[DFT (r2SCAN)] CuPt2O3 in P2/m, no. 10 (remark: the magnetic order is undecided): max. atomic moment = 0.43 Bohr magnetons, net magnetization = 0.10 T, abs(P(E_F)) = 56 %, lowest energy among non-FM spin configurations, referenced to FM = 0.0 meV per magnetic atom